According to r²SCAN, Ag7In [Fm-3m] has a root-mean-square displacement of Ag along one axis at 298 K of 0.103 Å and a root-mean-square displacement of In along one axis at 298 K of 0.097 Å. At the r²SCAN level, ZnMnAlS4 [Imma] shows a root-mean-square displacement of Zn along one axis at 298 K of 0.097 Å, a root-mean-square displacement of Mn along one axis at 298 K of 0.088 Å, a root-mean-square displacement of Al along one axis at 298 K of 0.094 Å and a root-mean-square displacement of S along one axis at 298 K of 0.090 Å. At the r2SCAN+rVV10 level, AlPTe4 [P-42c] shows a root-mean-square displacement of Al along one axis at 298 K of 0.141 Å, a root-mean-square displacement of P along one axis at 298 K of 0.139 Å and a root-mean-square displacement of Te along one axis at 298 K of 0.150 Å. According to r²SCAN, La6Mg22Al [Fm-3m] has a root-mean-square displacement of La along one axis at 298 K of 0.133 Å, a root-mean-square displacement of Mg along one axis at 298 K of 0.119 Å and a root-mean-square displacement of Al along one axis at 298 K of 0.143 Å. According to r²SCAN, spinel tricobalt tetrasulfide has a root-mean-square displacement of Co along one axis at 298 K of 0.066 Å and a root-mean-square displacement of S along one axis at 298 K of 0.069 Å. According to r2SCAN+rVV10, AgCuZnSiTe4 [I-4] has a root-mean-square displacement of Ag along one axis at 298 K of 0.155 Å, a root-mean-square displacement of Cu along one axis at 298 K of 0.136 Å, a root-mean-square displacement of Zn along one axis at 298 K of 0.132 Å, a root-mean-square displacement of Si along one axis at 298 K of 0.104 Å and a root-mean-square displacement of Te along one axis at 298 K of 0.113 Å. At the r2SCAN+U level, BaFeF4 [Cmc21] shows a root-mean-square displacement of Ba along one axis at 298 K of 0.114 Å, a root-mean-square displacement of Fe along one axis at 298 K of 0.092 Å and a root-mean-square displacement of F along one axis at 298 K of 0.136 Å. At the r²SCAN level, Sr2Sc2(B2O5)(BO3)2 [P-1] shows a root-mean-square displacement of Sr along one axis at 298 K of 0.089 Å, a root-mean-square displacement of Sc along one axis at 298 K of 0.072 Å, a root-mean-square displacement of B along one axis at 298 K of 0.078 Å and a root-mean-square displacement of O along one axis at 298 K of 0.109 Å. At the r²SCAN level, ZnScGaO4 [Imma] shows a root-mean-square displacement of Zn along one axis at 298 K of 0.075 Å, a root-mean-square displacement of Sc along one axis at 298 K of 0.069 Å, a root-mean-square displacement of Ga along one axis at 298 K of 0.066 Å and a root-mean-square displacement of O along one axis at 298 K of 0.070 Å. At the r²SCAN level, Ba2CuHgO4 [P4/mmm] shows a root-mean-square displacement of Ba along one axis at 298 K of 0.084 Å, a root-mean-square displacement of Cu along one axis at 298 K of 0.076 Å, a root-mean-square displacement of Hg along one axis at 298 K of 0.114 Å and a root-mean-square displacement of O along one axis at 298 K of 0.110 Å. According to r²SCAN, Pd2In3 [P-3m1] has a root-mean-square displacement of Pd along one axis at 298 K of 0.091 Å and a root-mean-square displacement of In along one axis at 298 K of 0.094 Å. At the r²SCAN level, rubidium orthoarsenate [Pnma] shows a root-mean-square displacement of Rb along one axis at 298 K of 0.141 Å, a root-mean-square displacement of As along one axis at 298 K of 0.102 Å and a root-mean-square displacement of O along one axis at 298 K of 0.156 Å. At the r²SCAN level, sodium thioantimonate(III) [P2_13] shows a root-mean-square displacement of Na along one axis at 298 K of 0.166 Å, a root-mean-square displacement of Sb along one axis at 298 K of 0.123 Å and a root-mean-square displacement of S along one axis at 298 K of 0.140 Å. According to r²SCAN, Zr2Fe3Si [P6_3/mmc] has a root-mean-square displacement of Zr along one axis at 298 K of 0.064 Å, a root-mean-square displacement of Fe along one axis at 298 K of 0.061 Å and a root-mean-square displacement of Si along one axis at 298 K of 0.067 Å. According to r²SCAN, lead uranate [Pbcm] has a root-mean-square displacement of Pb along one axis at 298 K of 0.117 Å, a root-mean-square displacement of U along one axis at 298 K of 0.069 Å and a root-mean-square displacement of O along one axis at 298 K of 0.113 Å. According to r²SCAN, TiSn3O8 [Immm] has a root-mean-square displacement of Ti along one axis at 298 K of 0.064 Å, a root-mean-square displacement of Sn along one axis at 298 K of 0.056 Å and a root-mean-square displacement of O along one axis at 298 K of 0.073 Å.